Calculated properties

| Compound | Symmetry | Theory | Average nearest-neighbor distance at the 4-coordinate Hg site [Å] |
|---|---|---|---|
| Hg6SSe5 | Cm | PBE | 2.698 |